DFT results

When Mg2BeBr6 (P-31m) is calculated with rev-vdW-DF2, the magnetic moment is 0.0 μB per atom.